- Ba6Ir2In [Immm, no. 71]: r2SCAN spin contribution to the total magnetic moment with SOC 0.68 μB per formula unit